{"formula": "CsRbMg₂P₂", "sg": "P4/nmm, #129", "xc": "r2SCAN meta-GGA", "magnetic moment per atom [μB per atom]": 0.0}
{"formula": "KBaScPoO₆", "sg": "F4̄3m, #216", "xc": "r2SCAN meta-GGA", "magnetic moment per atom [μB per atom]": 0.0}
{"formula": "HgTe", "sg": "Pnma, #62", "xc": "r²SCAN+rVV10", "magnetic moment per atom [μB per atom]": 0.0}
{"formula": "Li₂MnSc₂O₅", "sg": "C2/m, #12", "xc": "r²SCAN+U", "magnetic moment per atom [μB per atom]": 0.0}
{"formula": "CaNi₆InN₂", "sg": "Fm3̄m, #225", "xc": "r2SCAN meta-GGA", "magnetic moment per atom [μB per atom]": 0.0}
{"formula": "Ti₆Rh₃Pd₄GeAs₆", "sg": "R3, #146", "xc": "r2SCAN meta-GGA", "magnetic moment per atom [μB per atom]": 0.0}
{"formula": "La₂Ru₃Ge₅", "sg": "Ibam, #72", "xc": "r2SCAN meta-GGA", "magnetic moment per atom [μB per atom]": 0.0}
{"formula": "Ti₃Co₂", "sg": "P4/mmm, #123", "xc": "r2SCAN meta-GGA", "remark": "the magnetic order is undecided", "magnetic moment per atom [μB per atom]": 0.3}
{"formula": "Hf₃C₂As₂", "sg": "P3̄m1, #164", "xc": "r2SCAN meta-GGA", "magnetic moment per atom [μB per atom]": 0.0}
{"formula": "LiZr₂O₂N", "sg": "P3̄m1, #164", "xc": "r2SCAN meta-GGA", "magnetic moment per atom [μB per atom]": 0.0}
{"formula": "Li₄HgCdSn₂S₈", "sg": "Pm, #6", "xc": "r²SCAN+rVV10", "magnetic moment per atom [μB per atom]": 0.0}
{"formula": "Cu18MnIn9Ga7HfO36", "sg": "P3m1", "xc": "r2SCAN meta-GGA", "remark": "the magnetic order is undecided", "magnetic moment per atom [μB per atom]": 0.1}